First-principles data

lone tungsten adatom on a pseudomorphic Pd monolayer film on Cu(100)
functional: transition-state theory on r2SCAN+rVV10
remark: not checked against measurements; a lower site may have been missed; the adatom is metastable, as it's lower once it enters or rearranges the surface; the adatom is partly embedded, or the surface buckles under it; probably depends on the cell's size; the added element's arrangement is assumed; the prefactor is assumed, and may be tenfold off
exchange rate per path with a surface atom at 25 °C: 89000 s⁻¹
exchange rate per path with a surface atom at 100 °C: 4.2e+06 s⁻¹
exchange rate per path with a surface atom at 250 °C: 3.7e+08 s⁻¹
exchange rate per path with a surface atom at 400 °C: 4.7e+09 s⁻¹